DFT results

According to r2SCAN meta-GGA, the Zr-Cu-Sn compound Zr5CuSn3 (No. 193) has a bulk modulus K of 118 GPa. According to r²SCAN+rVV10, barium cadmium chloride (BaCd2Cl6) (No. 162) has a bulk modulus K of 32 GPa. According to r²SCAN+rVV10, ordered Mg0.25Cd0.25Zn0.5S (No. 82) has a bulk modulus K of 71 GPa. According to r2SCAN meta-GGA, yttrium silicide (Y3Si4) (No. 71) has a bulk modulus K of 96 GPa.